According to r²SCAN, Pb_Ga in GaN (net magnetization 0 μB (q = +1), 1 μB (q = 0)) (remark: from an extrapolated curve; such barriers missed their lab check, and real ones can be far lower) has a classical capture barrier from the configuration-coordinate curves (electron capture at charge +1) of 0.03 eV, a Marcus capture barrier (electron capture at charge +1) of 0.03 eV and a Marcus capture barrier (hole capture at charge 0) of 0.90 eV. At the ωB97M-V//ωB97X-D3(BJ) level, the gas-phase dissociation In(MeCp)Me2⁻ (rearranged) → In(MeCp)Me⁻ (rearranged) + CH3 (remark: not checked against measurements) shows a dissociation energy at 0 K of 1.30 eV. At the r2SCAN ΔSCF on r2SCAN+rVV10 geometries level, an F atom (in C5HF6O2; bonded to C, and to Hf of the surface) of reacted hexafluoroacetylacetone (enol) (split into C5HF6O2 (on Hf) and H (on O)) on clean monoclinic HfO2(-111) surface (θ = 0.76 nm⁻²) (remark: its lab check passed, but had no case like this; other products may be lower) shows a core-level F 1s binding energy (from the vacuum level of the adsorbate-free surface, calibrated to one measured line) of 693.75 eV. According to HSE06-D3(BJ)//r2SCAN+rVV10 with a CCSD(T) cluster correction, the etch step (*Si)3Si(CH3) + H2O(g) + H2O(g) → (*Si)2Si(CH3)(OH) + *SiH + H2O(g) (H2O breaking the Si-Si back bond, with a second H2O as the proton's relay) on CH3-Si(111) (every atop Si site bearing one CH3) (A_cell = 1.15 nm²) (remark: r2SCAN+rVV10 missed its lab check on barriers; a higher saddle may lie on the way; the saddle covers only a later part of the step) has an activation barrier (from the adsorbed state) of 3.86 eV and a transition-state energy (relative to the separated reactants) of 3.44 eV. At the r2SCAN+rVV10//rev-vdW-DF2 level, cyclo[CH(O)CHCHCHCHCH](ads) → CHCHCHCHCHCHO(ads) on Rh(111) (remark: the same calculation in rev-vdW-DF2 missed its lab check; the slab's lower magnetic state isn't used) shows an activation barrier from the adsorbed reactant of 0.92 eV. According to transition-state theory on HSE06-D3(BJ)//r2SCAN+rVV10, MoCl5 adsorbed on a full inhibitor layer of acetic acid (bound by AcOH + OH* → C2H3O2* + H2O; 5.7 per nm²) on wurtzite CoO(0001) with 5.7 bridging OH per nm² (a model of native cobalt oxide) (at a gas pressure of 10 Pa, in a 1.40 nm² simulation cell) (remark: not checked against measurements; its electronic state is in doubt; the adsorbed precursor is ionized, so this holds only at about one per cell; with estimated vibrations) has a log10 of the equilibrium fractional coverage by the intact molecule, ignoring reactions (400 °C) of -10.1. At the optB88-vdW//r2SCAN+rVV10 level, the reaction Ru(EtCp)2 → C14H17Ru* + H* (by C-H scission; Ru(EtCp)2 = bis(ethylcyclopentadienyl)ruthenium) at a full inhibitor layer of benzenethiol (bound by PhSH → C6H5S* + ½ H2; 5.4 per nm²), less one molecule per cell, on clean (111) surface of copper (in-plane cell area 1.48 nm²) (remark: not checked against measurements; an unconfirmed saddle; the inhibitors move aside, over an unknown barrier) shows a transition-state energy (relative to the separated reactants) of 2.20 eV, an activation barrier (from the adsorbed state) of 2.95 eV and a shift of the transition-state energy by the inhibitor (inhibited less uninhibited surface, each at its best site) of 2.02 eV. At the r²SCAN level, Ru_Ba in tetragonal BaTiO3 (space group No. 99) (remark: the perfect host is probably unstable at 0 K) shows a Bader charge of the Ru atom (defect charge -2) of 0.54 e. According to r2SCAN ΔSCF, an O atom (bonded to 3 Hf at 2.06 to 2.15 Å; 3.6 Å from the defect's centre; 4.5 Å into the amorphous HfO2 from the electrode's outer plane) at Ti on Hf's site (2.1 Å into the amorphous HfO2 from the electrode's outer plane) in a stack of amorphous HfO2/amorphous SiO2 stack sandwiched between TiN(001) electrodes with 1.7 additional oxygen atoms/nm² (remark: atoms' shifts narrowly missed their lab check; one small model of the interface; includes a wider rearrangement of the stack; the shift's zero is unsure by a few tenths of an eV) has a core-level O 1s binding-energy shift (relative to the mean line 3 to 5.5 Å from the metal in the amorphous HfO2 without the defect) of -0.19 eV. According to r2SCAN+rVV10, zincblende Al0.75Sc0.25N with 2.08% In cation substitution (relaxed lattice parameters and positions (zero stress), one Al35Sc12InN48 SQS, no configurational averaging) has an effective coordination number of N of 3.8 and a mean bond length of N of 1.938 Å. According to r2SCAN-D4//ωB97X-D3(BJ), the gas-phase dissociative electron attachment e⁻ + WCl5(NHMe) → WCl5⁻ + NHMe (remark: not checked against measurements) has a thermochemical threshold energy at 0 K of -0.81 eV. At the r2SCAN+rVV10 level, P21/c Hf0.5Zr0.5O2 co-doped with 6.25% Y and 3.12% Ti on the cation sublattice, charge-compensated by vacancies on 1.56% of O sites (relaxed lattice parameters and positions (zero stress), one Zr15Hf14Y2TiO63 SQS, no configurational averaging) shows a monoclinic angle of 99.2 degrees and a volume per cation site of 34.90 Å³. At the PBE0-D3(BJ)//ωB97X-D3(BJ) level, the removal of one hydrogen atom from an isolated Hf(O)H2 molecule to leave Hf(O)H (remark: not checked against measurements) shows a bond dissociation energy at 0 K of 2.86 eV. At the r²SCAN level, SiGe (space group F-43m) doped with 3.7×10²⁰ cm⁻³ P occupying 1.56% of the Ge sublattice (ordered alloy, periodic dopants in charge state q = 0, undoped lattice parameters from r2SCAN, w/o SOC) (remark: not checked against measurements) shows a calculated band gap of the undoped host of 0.774 eV. At the DD-PBE0 level, O-site Cl in amorphous In-Ga mixed oxide ([In]:[Ga] = 1:2) (O site with O–Ga bonds of 1.86, 1.87 and 2.06 Å before defect formation, εF at the CBM, μ = ½E(Cl2) and ½E(O2)) (remark: a learned potential made the glass; not checked against measurements; one site in one model; includes a lasting rearrangement of the glass) shows a formation energy (charge +1) of 1.88 eV and a formation energy (charge -1) of 2.75 eV. According to r²SCAN, SnO2 (P42/mnm) heavily doped with W to 1.1×10²¹ cm⁻³ (4.17% substitution of Sn) (periodic array of neutral dopants, at the undoped r2SCAN lattice, site symmetry mmm) (remark: not checked against measurements) has a mean nearest-neighbor distance of W of 1.992 Å, a shortest nearest-neighbor distance of W of 1.965 Å, a longest nearest-neighbor distance of W of 2.005 Å, a displacement of W from the lattice site of 0.00 Å, a magnetic moment per dopant of 1.25 μB and a mean nearest-neighbor distance of the replaced atom in the undoped host of 2.064 Å. According to transition-state theory on PBE0-D3(BJ), the gas-phase reaction V(NtBu)(OiPr)3 → V(NtBu)H(OiPr)2 + Me2CO (remark: not checked against measurements) has a log10 of the high-pressure rate constant in s⁻¹ (200 °C) of -7.0, a log10 of the high-pressure rate constant in s⁻¹ (300 °C) of -3.3 and a log10 of the high-pressure rate constant in s⁻¹ (400 °C) of -0.7. At the PBEsol level, polar orthorhombic (Pca2_1) ZrO2, La on 3.12% of cation sites, Y on 3.12% of cation sites, compensating O vacancies on 1.56% of O sites (0 GPa, Zr30LaYO63 quasirandom supercell, single configuration, single domain, 1-axis on the long axis, 3-axis on the polarization vector as defined from cubic fluorite) (remark: not checked against measurements) shows an elastic constant C44 of 77 GPa, an elastic constant C55 of 76 GPa and an elastic constant C66 of 106 GPa. At the r2SCAN-D4//ωB97X-D3(BJ) level, gaseous IrClBr3 (name: tribromochloroiridium) (remark: not checked against measurements) shows an anion vertical detachment energy of 4.12 eV. According to r2SCAN with semicore states, a Zn atom (bonded to 4 O at 1.94 to 2.11 Å) in amorphous multicomponent oxide with In, Ga and Zn cations in a mole ratio of 1:3:6 (pristine, quenched model 4) (remark: such values missed their lab check; a learned potential made the glass) has a quadrupole coupling C_Q of ⁶⁷Zn of 22.9 MHz. According to transition-state theory with Eckart tunneling on PW6B95-D3(BJ)//ωB97X-D3(BJ), the gas-phase reaction of PtCl2(CO) with H2 giving the oxidative-addition product PtH2Cl2(CO) (remark: the same calculation in ωB97M-V missed its lab check on rates; overstated, as the saddle lies below the reactants; may be far slower at low pressure) has a log10 of the rate constant in cm³ molecule⁻¹ s⁻¹ (100 °C, high-pressure limit) of -12.6, a log10 of the rate constant in cm³ molecule⁻¹ s⁻¹ (200 °C, high-pressure limit) of -12.3, a log10 of the rate constant in cm³ molecule⁻¹ s⁻¹ (300 °C, high-pressure limit) of -12.2 and a log10 of the rate constant in cm³ molecule⁻¹ s⁻¹ (400 °C, high-pressure limit) of -12.0. At the rev-vdW-DF2 with spin-orbit coupling level, antiparallel bilayer SnSe2 with AbC AcB stacking (compressive normal stress of 8 GPa across the layers, letters run bottom to top, capital letters denote anions) (remark: not checked against measurements) shows a calculated band gap of 0.30 eV. According to RPA@PBEsol//r2SCAN+rVV10, atomic Cl adsorbed on Ru(0001), with a quarter layer of O in hcp hollows (2×2) (θ = 0.99 nm⁻²) (remark: not checked against measurements) has an adsorption energy (negative if bound) of -2.94 eV. According to ωB97X-D3(BJ), gaseous n-C3F7OCH3⁻ (doublet, in loosely held pieces, anion of: heptafluoropropyl methyl ether) has a Hirshfeld charge on the O atom of -0.41 e, a least positive Hirshfeld charge on one F atom of -0.20 e, a most positive Hirshfeld charge on one F atom of -0.08 e, a Hirshfeld spin population on the O atom of 0.00 and a Hirshfeld spin population on each F atom of 0.00. According to ωB97M-V//ωB97X-D3(BJ), the gas-phase dissociative electron attachment e⁻ + FeCpCl(CO) → FeCpCl⁻ + CO (remark: not checked against measurements; a ground state's spin is unsure) has a thermochemical threshold energy at 0 K of -1.05 eV. At the RPBE on rescaled PBEsol geometries level, the S adatom on the (111) surface of Ni (space group No. 225) (surface: vicinal (557) (no reconstruction), step: type A (close-packed, square microfacet), terrace width: 12.0 Å, coverage: 1 S per 7.3 Å of step, site: terrace-center hcp, coordination: 3 terrace Ni) shows a magnetic moment of S of 0.1 μB. At the HSE06-D3(BJ)//r2SCAN+rVV10 level, MoOCl4 adsorbed on α-cristobalite SiO2(101) with 4.9 Si-H per nm² (1.63 nm² cell) (remark: not checked against measurements) shows a molecular adsorption energy (negative if bound) of -0.69 eV. At the DD-PBE0 level, O interstitial in 4:1:1 (In:Ga:Zn) amorphous In-Ga-Zn oxide (at a site where it rests at charge 0 as a peroxide ion, with O bonded to In at 2.12 Å, In at 2.29 Å, and O bonded to Ga at 2.07 Å, In at 2.17 Å, In at 2.49 Å, Fermi level at the conduction band minimum, against ½O2) (remark: a learned potential made the glass; not checked against measurements, and a related check on crystals missed; a single hole may be bound too weakly; one site in one model) shows a formation energy (charge -1) of -0.15 eV. According to r²SCAN, an O atom (bonded to 3 Zn; 3.73 Å from the defect) at an O vacancy holding one H (charge -1; as H on metal; the missing O was bonded to 4 Zn; nearest metals Zn at 1.1 Å, Zn at 1.6 Å, Zn at 2.2 Å, Zn at 3.2 Å and Zn at 3.3 Å) in amorphous In-Ga-Zn oxide (In:Ga:Zn = 1:1:4) (remark: such values missed their lab check; a learned potential made the glass; metals trap two of the electrons, and in HSE06 such forms are almost never as stable as charge +1; includes a lasting rearrangement of the glass) has a quadrupole coupling C_Q of ¹⁷O of 4.19 MHz and a field-gradient asymmetry η of 0.34. According to TASK on r2SCAN+rVV10 geometries, substitutionally doped 2H-WS2 (P63/mmc, Nb on W, site fraction 12.5%, N_Nb = 2.3×10²¹ cm⁻³) (non-SOC calculation, bulk layered phase, ordered array of charge-neutral dopants, undoped lattice constants from r2SCAN+rVV10) (remark: not checked against measurements) has a calculated band gap of the undoped host of 1.374 eV. According to r2SCAN-D4//ωB97X-D3(BJ), the gas-phase dissociative electron attachment e⁻ + EtCHO → CH3CH2CO⁻ + H (parent molecule: propanal) (remark: not checked against measurements) has a thermochemical threshold energy at 0 K of 3.37 eV. According to transition-state theory with Eckart tunneling on ωB97M-V//ωB97X-D3(BJ), the gas-phase addition of HI to WOF4 to form W(OH)F4I (remark: not checked against measurements; may be far slower at low pressure) has a log10 of the rate constant in cm³ molecule⁻¹ s⁻¹ (100 °C, high-pressure limit) of -27.5, a log10 of the rate constant in cm³ molecule⁻¹ s⁻¹ (200 °C, high-pressure limit) of -24.5, a log10 of the rate constant in cm³ molecule⁻¹ s⁻¹ (300 °C, high-pressure limit) of -22.5 and a log10 of the rate constant in cm³ molecule⁻¹ s⁻¹ (400 °C, high-pressure limit) of -21.0.